Simulation summary

1. atomic I adsorbed on Ni/Si-terminated NiSi(111) precovered with 1.9 Me-amd per nm², 1.54 nm² cell, Me-amd: N,N'-dimethylacetamidinate: rev-vdW-DF2 (remark: the layer rearranges into a higher form than its reference, and a lower one may exist; the search may have missed a lower arrangement of the layer) shortest adsorbate-to-substrate I–Si bond distance 2.57 Å
2. amorphous GaZnO_x (Ga/Zn = 1/5), O atom (bonded to 4 Zn; to 3 Zn without the defect; 3.62 Å from the defect) at interstitial H (charge -1; as a hydroxyl; nearest metals Zn at 2.4 Å, Zn at 2.6 Å, Zn at 2.7 Å, Zn at 2.7 Å and Zn at 2.7 Å): HSE06 on r²SCAN geometries (remark: such values missed their lab check; a learned potential made the glass; metals trap two of the electrons, and in HSE06 such forms are almost never as stable as charge +1; includes a lasting rearrangement of the glass) electric quadrupole coupling constant C_Q of the O-17 nucleus 1.74 MHz
3. HZO (space group Pc), complex formed by hafnium-site scandium and zirconium-site lanthanum, polar orthorhombic phase, Hf and Zr in alternate (001) planes, charge -1, spin 1/2, about C1 symmetry, nucleus: La with 8 O at 2.30 to 2.93 Å, part of the defect, 2.31 Å from the atom with the most spin: HSE06 (remark: this charge is never the stable one; the isotropic part lacks core polarization) isotropic part of the ¹³⁹La hyperfine tensor 137 MHz, b(¹³⁹La) (A∥ = a_iso + 2b) 48.4 MHz
4. amorphous InGaZnO4, reaction Zn-O + NH3 → Zn-NH2 + H-O of one molecule with one Zn-O bond, at one 1.97 Å bond picked as typical, with the attacked Zn bonded to 5 O, and the leaving O to 1 Zn and 3 In at angles of 92°, 115° and 139° to the bond: r²SCAN+rVV10 (remark: barely checked against measurements; a learned potential made the glass; other bonds change too; probably about 0.2 eV too low, to judge by coupled cluster on molecules; the search is unsure in glasses with a metal; includes the molecule's move from another atom, where it may react more easily; the attacked bond doesn't fully break) E_a (from the molecule's lowest state next to the bond) 1.87 eV
5. germanium, manganese at a substitutional site, neutral, 3 unpaired electrons: PBEsol (remark: from a small supercell, whose images affect the defect strongly; the host's gap nearly or wholly closes in this functional) stretching force constant between manganese and each of its 3 nearest germanium atoms 6.4 eV/Å², bond-stretching force constant k between Mn and its 4th closest Ge atom 6.8 eV/Å²
6. bare monoclinic HfO2(-111), N atom (in C4H13N2Si; bonded to 2 C and Si, and to Hf of the surface; one of 2 alike) of the adsorbed product of the step SiH(NMe2)3 → SiH(NMe2)2* + NMe2*, coverage 0.76 per nm²: r²SCAN ΔSCF on r²SCAN+rVV10 geometries (remark: not checked against measurements; the product may have lower forms) ΔBE(N 1s) vs. N bonded to 2 C and Si in SiH(NMe2)3(g) 1.20 eV, ΔBE_initial(N 1s) vs. N bonded to 2 C and Si in SiH(NMe2)3(g) 2.50 eV, core-hole screening contribution to the nitrogen 1s shift relative to N bonded to 2 C and Si in gaseous SiH(NMe2)3 -1.30 eV
7. reaction MoCp2Cl2* + H* → MoCpCl2* + CpH* on Mo(110) precovered with 11.4 H per nm², 1.75 nm² cell: r²SCAN+rVV10//rev-vdW-DF2 (remark: the same calculation in rev-vdW-DF2 missed its lab check on clean surfaces' barriers; the clean surface was searched harder than the layer; only an estimate, as no saddle converged; it binds differently on the clean surface; the clean surface's cell may differ in width; the clean surface's value is doubtful) coverage-induced shift of the transition-state energy from its clean-surface value, both relative to the gas phase 1.04 eV
8. SiH3Cl* → SiH3* + Cl* on Co/Si-terminated CoSi(100) with 3.2 Me-amd per nm², 1.56 nm² cell, Me-amd: N,N'-dimethylacetamidinate: harmonic transition-state theory on RPBE//rev-vdW-DF2 (remark: the surface itself rearranges; the layer rearranges into a higher form than its reference, and a lower one may exist; it may split as it lands; the layer has a lower arrangement that the search missed; the reactant is unbound in this method, so this means little) log10 of the forward rate constant in s⁻¹ at 200 °C 2.4, log10 of the forward rate constant in s⁻¹ at 300 °C 4.3, log10 of the forward rate constant in s⁻¹ at 400 °C 5.6
9. a-Y2Si2O7, reaction Si-O + NH3 → Si-NH2 + H-O of one molecule with one Si-O bond, at one 1.64 Å bond picked as typical, with the attacked Si bonded to 4 O, and the leaving O to 1 Si and 2 Y at angles of 121° and 128° to the bond: rev-vdW-DF2 on r²SCAN+rVV10 geometries (remark: barely checked against measurements; a learned potential made the glass; other bonds change too; probably about 0.2 eV too low, to judge by coupled cluster on molecules; the search is unsure in glasses with a metal; the highest of 4 saddles; the H passes by way of another atom; a higher saddle may lie on the way) energy of the transition state with respect to the separated reactants (free molecule and glass) 2.42 eV
10. amorphous In-Zn oxide (In:Zn = 2:1), O atom (bonded to 2 In and 2 Zn; 2.96 Å from the defect) at an O vacancy with one H 3.3 Å away (charge -1; as H on metal; the missing O was bonded to 3 In and 1 Zn; the metals nearest to the vacant site are In at 1.8 Å, In at 1.9 Å, In at 2.0 Å, In at 3.4 Å and In at 3.5 Å): r2SCAN (remark: not checked against measurements; a learned potential made the glass; metals trap two of the electrons, and in HSE06 such forms are almost never as stable as charge +1; without the cell's charged background, about 0.2 eV higher per unit of positive charge; with the core hole its sign may differ) initial-state ΔBE(O 1s) vs. the O mean in the defect-free film -0.50 eV, O 1s BE shift (initial state only, same atom, defective minus pristine) 0.19 eV
11. uncoated TiN(100) substrate, ordered monolayer of C6H6O (R-OH → RO* + ½ H2, R = phenyl), 3.74 molecules per nm², 1 per cell: rev-vdW-DF2 (remark: this kind of calculation missed its lab check) monolayer thickness (top atom of the uncoated surface to top atom of the molecules, excluding H) 4.9 Å
12. gaseous Ti(CH2tBu)Cl3⁻, doublet, anion of: trichloro(neopentyl)titanium: ωB97X-D3(BJ) zero point energy (ZPE) 4.136 eV
13. A-lanthana, lanthanum-site nickel, charge +1, spin 2, about Cs symmetry, nucleus: O with 5 La at 2.67 to 2.81 Å and 4 O at 2.96 to 3.03 Å, 3.34 Å from the atom with the most spin: PBEsol on HSE06 geometries (remark: a lower, rearranged state exists) ¹⁷O hyperfine coupling (A_xx + A_yy + A_zz)/3 -4.21 MHz, anisotropic part b of the ¹⁷O hyperfine interaction (A∥ = a_iso + 2b) -16.5 MHz, e²qQ/h for ¹⁷O -7.26 MHz, atomic spin population (Voronoi partitioning) 0.473 electrons
14. bromellite (beryllium oxide), interstitial hydrogen atom, net spin 0 μB at charge +1 and 1 μB at charge 0, in a metastable form at charge +1: DD-r²SCAN (remark: one charge is never the lowest (negative U); one vibration describes it poorly; the carrier changes its orbital on the way; such barriers missed their lab check, and real ones can be far lower) activation barrier for capture of an electron at charge +1, Marcus model 0.01 eV
15. perovskite SrTiO3 with 1 Na for Sr and 1 Ta for Ti in 8 formula units, one quasi-random cell, stress-free, space group Cm: r²SCAN+rVV10 (remark: not checked against measurements) ECN of Na 10.3, Δr_max(Na) from the ideal site 0.19 Å, mean titanium–ligand distance 1.947 Å, minimum bond length around Ti 1.866 Å, ECN of Ti 5.8, Δr_max(Ti) from the ideal site 0.12 Å
16. iridium monosilicide (space group Pnma), calcium diffusion via vacancies, on Si's site, paired with a vacancy of Si, axes b < a < c: r2SCAN (remark: this method missed its lab check; the whole cell distorts, so it may depend on the cell's size; may not be converged with the cell's size; an upper bound) activation energy for diffusion with a frozen-in vacancy concentration 0.39 eV
17. gas-phase silylation Ir(hfac)(CO)2 + Si2H6 → Ir(SiH3)(CO)2 + SiH3OC(CF3)(CHC(CF3)(O)), hfac: hexafluoroacetylacetonate: transition-state theory with Eckart tunneling on PBE0-D3(BJ)//ωB97X-D3(BJ) (remark: not checked against measurements) base-10 logarithm of the limiting high-pressure rate constant k_∞ in cm³ molecule⁻¹ s⁻¹ at 100 °C -25.0, base-10 logarithm of the limiting high-pressure rate constant k_∞ in cm³ molecule⁻¹ s⁻¹ at 200 °C -22.9, base-10 logarithm of the limiting high-pressure rate constant k_∞ in cm³ molecule⁻¹ s⁻¹ at 300 °C -21.5, base-10 logarithm of the limiting high-pressure rate constant k_∞ in cm³ molecule⁻¹ s⁻¹ at 400 °C -20.5
18. reaction PtCl2(CO)2* + Si* → PtCl(CO)2* + SiCl* on Si-terminated PtSi(011) (axes b < a < c) precovered with 15.8 Si per nm², 1.58 nm² cell: harmonic transition-state theory on optB88-vdW//rev-vdW-DF2 (remark: the same calculation in rev-vdW-DF2 missed its lab check on clean surfaces' barriers; the surface itself rearranges; an adsorbed state may be short-lived; the search may have missed a lower arrangement of the layer; a lower path, on which other bonds change too, may exist; the barrier may be too low, as DFT didn't follow the whole path; DFT didn't follow the whole path; may be too fast, as any rise to the separated fragments isn't counted; further bonds break past the saddle) log10 of the forward rate coefficient in s⁻¹ per surface site at 200 °C, for unit coverages of the reactants 2.4, log10 of the forward rate coefficient in s⁻¹ per surface site at 300 °C, for unit coverages of the reactants 4.3, log10 of the forward rate coefficient in s⁻¹ per surface site at 400 °C, for unit coverages of the reactants 5.6
19. hydroxylated monoclinic ZrO2(001), with 7.5 bridging OH per nm², after adsorbing 5.6 HF per nm², removal of one surface atom as ZrF4(g), 1.07 nm² cell: HSE06//r²SCAN+rVV10 (remark: not checked against measurements; a lower structure may exist; a rebuilt layer, which a real surface needn't reach; an upper bound) energy required for removal at the least strongly held site found, any ligands being taken from the surface 5.39 eV
20. Ti2CN (space group I4_1/amd), interstitial fluorine atom, most stable site, F takes a site of N and pushes that atom out, F next to 6 Ti and 2 C and 1 N, one N atom moved from its own site to a site of C, host C displaced off the lattice sites, F taken from HF with release of H2: PBEsol on rescaled r²SCAN geometries (remark: not checked against measurements; the lowest interstitial has a host atom off its site, which may take a high barrier to reach; in the undisturbed crystal it would dissolve less, bind to vacancies much more strongly and perhaps move faster) E_sol (no ZPE) 3.67 eV, dissolution energy with r2SCAN zero-point correction 3.62 eV
21. niobium diboride (space group P6/mmm), interstitial iron atom: r2SCAN (remark: not checked against measurements; the ideal crystal is unstable in this method; it pushes an atom of B off its site) heat of solution of Fe from bulk iron 5.38 eV
22. α-Al2O3 (space group R-3c), interstitial Ni, net spin 1 μB at charge +3 and 2 μB at charge +2: r2SCAN (remark: this method missed its lab check) transition level ε(+3/+2) measured from the VBM 0.20 eV, transition level ε(+3/+2) measured down from the CBM 6.95 eV
23. gas-phase dissociation ZrCl3(hfac)⁺ → ZrCl2(hfac) + Cl⁺, hfac: hexafluoroacetylacetonato: ωB97M-V//ωB97X-D3(BJ) (remark: not checked against measurements) energy of dissociation at 0 K 6.54 eV
24. nitrided SiO2 on 4H-SiC(11-20), N atom (bonded to 1 C at 1.56 Å and 2 Si at 1.77 to 1.80 Å; bonded to the added C; 1.1 Å into the 4H-SiC from the interface) at C on Si's site (charge 0; 2.3 Å into the 4H-SiC from the interface) in a stack: HSE06 ΔSCF (remark: atoms' shifts narrowly missed their lab check; one small model of the interface) N 1s binding energy shift with respect to the same atom without the defect 0.38 eV